formula, case, method, remark, result
an isolated pair of neutral Nb and Ba atoms, "lowest electronic state found, head-on collision, by centre-of-mass energy", scalar-relativistic PBE0, not checked against measurements, turning-point distance for a collision energy of 1000 eV 0.711 Å; turning-point distance for a collision energy of 3000 eV 0.510 Å
an isolated pair of neutral Be and O atoms, "lowest electronic state found, head-on collision, by centre-of-mass energy", scalar-relativistic CCSD(T), not checked against measurements, turning-point distance for a collision energy of 1 eV 0.999 Å; turning-point distance for a collision energy of 3 eV 0.960 Å; turning-point distance for a collision energy of 10 eV 0.869 Å; turning-point distance for a collision energy of 30 eV 0.730 Å; turning-point distance for a collision energy of 100 eV 0.501 Å; turning-point distance for a collision energy of 300 eV 0.3171 Å
an isolated pair of neutral I and Xe atoms, "lowest electronic state found, head-on collision, by centre-of-mass energy", scalar-relativistic r2SCAN, not checked against measurements, turning-point distance for a collision energy of 1000 eV 0.753 Å; turning-point distance for a collision energy of 3000 eV 0.538 Å
an isolated pair of neutral Sn and Hg atoms, "lowest electronic state found, head-on collision, by centre-of-mass energy", scalar-relativistic r2SCAN, not checked against measurements, turning-point distance for a collision energy of 1000 eV 0.768 Å; turning-point distance for a collision energy of 3000 eV 0.565 Å
isolated system of one neutral germanium atom and one neutral tungsten atom, "lowest state identified, atoms colliding head-on, vs. initial relative kinetic energy", scalar-relativistic Hartree-Fock, "not checked against measurements; lacks spin-orbit coupling, which matters here", turning-point distance for a collision energy of 1 eV 2.079 Å; turning-point distance for a collision energy of 3 eV 1.920 Å; turning-point distance for a collision energy of 10 eV 1.672 Å; turning-point distance for a collision energy of 30 eV 1.420 Å; turning-point distance for a collision energy of 100 eV 1.138 Å
isolated system of one neutral boron atom and one neutral tantalum atom, "lowest state identified, atoms colliding head-on, vs. initial relative kinetic energy", scalar-relativistic LDA, "not checked against measurements; lacks spin-orbit coupling, which matters here", turning-point distance for a collision energy of 1 eV 1.404 Å; turning-point distance for a collision energy of 3 eV 1.346 Å; turning-point distance for a collision energy of 10 eV 1.221 Å; turning-point distance for a collision energy of 30 eV 1.036 Å; turning-point distance for a collision energy of 100 eV 0.812 Å; turning-point distance for a collision energy of 300 eV 0.609 Å
isolated system of one neutral phosphorus atom and one neutral vanadium atom, "lowest state identified, atoms colliding head-on, vs. initial relative kinetic energy", scalar-relativistic CCSD(T), not checked against measurements, turning-point distance for a collision energy of 3000 eV 0.2955 Å
isolated system of one neutral technetium atom and one neutral lanthanum atom, "lowest state identified, atoms colliding head-on, vs. initial relative kinetic energy", scalar-relativistic r2SCAN, not checked against measurements; r2SCAN's free Tc atom has a configuration that isn't the lowest in CCSD(T); r2SCAN's free La atom has a configuration that isn't the lowest in CCSD(T), turning-point distance for a collision energy of 1 eV 1.725 Å; turning-point distance for a collision energy of 3 eV 1.679 Å; turning-point distance for a collision energy of 10 eV 1.571 Å; turning-point distance for a collision energy of 30 eV 1.412 Å; turning-point distance for a collision energy of 100 eV 1.189 Å
isolated system of one neutral antimony atom and one neutral tellurium atom, "lowest state identified, atoms colliding head-on, vs. initial relative kinetic energy", scalar-relativistic MP2, not checked against measurements, turning-point distance for a collision energy of 1 eV 2.051 Å; turning-point distance for a collision energy of 3 eV 1.967 Å; turning-point distance for a collision energy of 10 eV 1.794 Å; turning-point distance for a collision energy of 30 eV 1.561 Å; turning-point distance for a collision energy of 100 eV 1.264 Å; turning-point distance for a collision energy of 300 eV 1.007 Å
isolated system of one neutral copper atom and one neutral niobium atom, "lowest state identified, atoms colliding head-on, vs. initial relative kinetic energy", scalar-relativistic CCSD(T), not checked against measurements, turning-point distance for a collision energy of 1 eV 1.842 Å; turning-point distance for a collision energy of 3 eV 1.720 Å; turning-point distance for a collision energy of 10 eV 1.508 Å; turning-point distance for a collision energy of 300 eV 0.809 Å; turning-point distance for a collision energy of 1000 eV 0.604 Å; turning-point distance for a collision energy of 3000 eV 0.4258 Å
isolated system of one neutral phosphorus atom and one neutral bismuth atom, "lowest state identified, atoms colliding head-on, vs. initial relative kinetic energy", scalar-relativistic ωB97M-V, "not checked against measurements; lacks spin-orbit coupling, which matters here", turning-point distance for a collision energy of 1 eV 1.821 Å; turning-point distance for a collision energy of 3 eV 1.751 Å; turning-point distance for a collision energy of 10 eV 1.604 Å; turning-point distance for a collision energy of 30 eV 1.391 Å; turning-point distance for a collision energy of 100 eV 1.103 Å
isolated system of one neutral chromium atom and one neutral ruthenium atom, "lowest state identified, atoms colliding head-on, vs. initial relative kinetic energy", scalar-relativistic Hartree-Fock, not checked against measurements, turning-point distance for a collision energy of 3 eV 1.933 Å; turning-point distance for a collision energy of 10 eV 1.545 Å; turning-point distance for a collision energy of 30 eV 1.262 Å; turning-point distance for a collision energy of 100 eV 1.011 Å; turning-point distance for a collision energy of 300 eV 0.800 Å; turning-point distance for a collision energy of 1000 eV 0.596 Å
isolated system of one neutral cobalt atom and one neutral ruthenium atom, "lowest state identified, atoms colliding head-on, vs. initial relative kinetic energy", scalar-relativistic CCSD(T), not checked against measurements, turning-point distance for a collision energy of 30 eV 1.232 Å; turning-point distance for a collision energy of 1000 eV 0.601 Å; turning-point distance for a collision energy of 3000 eV 0.4253 Å
isolated system of one neutral sulfur atom and one neutral germanium atom, "lowest state identified, atoms colliding head-on, vs. initial relative kinetic energy", scalar-relativistic LDA, not checked against measurements, turning-point distance for a collision energy of 1 eV 1.504 Å; turning-point distance for a collision energy of 3 eV 1.464 Å; turning-point distance for a collision energy of 10 eV 1.361 Å; turning-point distance for a collision energy of 30 eV 1.193 Å; turning-point distance for a collision energy of 100 eV 0.937 Å; turning-point distance for a collision energy of 300 eV 0.708 Å
an isolated pair of neutral Al and Se atoms, "lowest electronic state found, head-on collision, by centre-of-mass energy", scalar-relativistic Hartree-Fock, not checked against measurements, turning-point distance for a collision energy of 1 eV 1.723 Å; turning-point distance for a collision energy of 3 eV 1.643 Å; turning-point distance for a collision energy of 10 eV 1.475 Å; turning-point distance for a collision energy of 30 eV 1.242 Å; turning-point distance for a collision energy of 100 eV 0.936 Å; turning-point distance for a collision energy of 300 eV 0.702 Å
isolated system of one neutral sulfur atom and one neutral tin atom, "lowest state identified, atoms colliding head-on, vs. initial relative kinetic energy", scalar-relativistic LDA, not checked against measurements, turning-point distance for a collision energy of 1000 eV 0.570 Å; turning-point distance for a collision energy of 3000 eV 0.3855 Å